Calculated properties

* Ti2Pd5 (space group #2), neutral Pd-site vacancy (V_Pd) (next to 9 Pd and 3 Ti), 28-atom supercell: r²SCAN+D3(BJ) near-Fermi-level density of states (DOS, window half-width ≈ 0.4 eV) 0.690 states/eV per atom